Simulation summary

Q: What does HISS give for a Si dangling bond (backed by two Ge and one O) with added CH3 near the interface of HfO2/SiO2 on Si0.75Ge0.25(001) strained to Si (0.4 Å into the Si0.75Ge0.25 from interface 4, the lower (001) face of Si0.75Ge0.25 against SiO2) (remark: one site in one model; the site was built around H, so may be tight; a lower structure may be missing; not checked against measurements)?
A: The passivation reaction energy (negative if exothermic) exchanging atoms with graphite and H2 molecules (Fermi level at mid-gap of Si0.75Ge0.25) is -2.51 eV and the passivation reaction energy (negative if exothermic) from CH4, releasing 1/2 H2 (Fermi level at mid-gap of Si0.75Ge0.25) is -1.06 eV.